Simulation summary

Q: What does r²SCAN give for NaLiCa2Cl6 (R3) (2 + 2 superlattice)?
A: The direction-averaged hole mass mh (harmonic mean) is 1.507 m_e.